DFT results

Calculations on Mo on In's site next to interstitial O in bixbyite In2O3 [Ia-3] (charge +1, C1 symmetry) with RPBE at r2SCAN's lattice yield an oxygen–molybdenum bond distance in the defect center of 1.810 angstrom.